SrHF (No. 216) / PBEsol / lowest optical phonon frequency at Γ (imaginary shown as negative): 221.7 1/cm / orientationally averaged electronic relative permittivity εr,∞: 2.827
ordered GaTe0.25Se0.75 (No. 164), P-3m1 order with 17% unlike pairs / r²SCAN+D3(BJ) / hole conductivity effective mass (directional harmonic mean): 0.308 m_e
Ga6P4AsSb (No. 8) / PBE / average distance from the Ga site to its 4 nearest neighbors: 2.455 angstrom
CdZnSe2 (P63mc), +1.5% biaxial strain in the (0001) plane / PET-OMat-S (machine-learned potential) / lowest optical phonon frequency at Γ (imaginary shown as negative): 32.75 1/cm
manganese cobalt gallium germanide Mn3Co3GaGe (No. 99) / PBE / electronic density of states near the Fermi level (within about 0.2 eV): 0.817 states/eV per atom / spin polarisation near the Fermi level: 7.00 % / largest local magnetic moment (spin contribution): 2.208 Bohr magnetons
HfMoNb2N4 (Pmm2), on the lattice of HfZrNb2N4 / PBE / electronic density of states near the Fermi level (within about 0.2 eV): 0.215 states/eV per atom
intermetallic Co3Pd2 (No. 139), no spin / SCAN / calculated band gap: 0.00 eV
TiMoN (I-4m2), +1.6% biaxial strain in the (001) plane / revPBE / calculated band gap: 0.00 eV
intermetallic NiAuPd2In2 (No. 156), on the lattice of NiAuCu2In2 / PBEsol / average distance from each atom to its closest neighbor: 2.632 angstrom / average distance from the Pd site to its 14 nearest neighbors: 2.877 angstrom
tungsten chromium silicide WCrSi4 (No. 65), -1.6% biaxial strain in the (001) plane / LDA / unit-cell parameter a: 4.358 angstrom / b-axis lattice constant: 7.519 angstrom / c-axis lattice parameter: 4.445 angstrom / crystal density: 7.939 g/cm3 / average distance from each atom to its closest neighbor: 2.485 angstrom / shortest Si–neighbor distance in the first coordination shell: 2.450 angstrom
W3GeSi5 (Cm), +4.5% shear strain between [001] and [010] / optB88-vdW (remark: doubtful) / electronic density of states near the Fermi level (within about 0.2 eV): 0.118 states/eV per atom
Co3NiSi4 (R3), on the lattice of Co3PtSi4 / PBE / average distance from each atom to its closest neighbor: 2.360 angstrom / average distance from the Ni site to its 13 nearest neighbors: 2.607 angstrom
ordered Hf0.5Ti0.5C (No. 12), +2.4% biaxial strain in the (100) plane / r²SCAN / unit-cell parameter a: 10.42 angstrom / b-axis lattice constant: 3.260 angstrom / c-axis lattice parameter: 5.636 angstrom / crystal density: 8.827 g/cm3 / average distance from each atom to its closest neighbor: 2.232 angstrom / shortest C–neighbor distance in the first coordination shell: 2.202 angstrom
ordered TiTa1.5Nb1.5C2 (No. 156), -1.5% uniaxial strain along [0001] / SCAN (remark: doubtful) / electronic density of states near the Fermi level (within about 0.4 eV): 0.515 states/eV per atom
InSbTe2Se, sheet / HSE06 (remark: doubtful) / EA: 4.99 eV
zinc blende Sn0.5Ge0.5 / rev-vdW-DF2 (remark: doubtful) / electronic density of states near the Fermi level (within about 0.2 eV): 0.059 states/eV per atom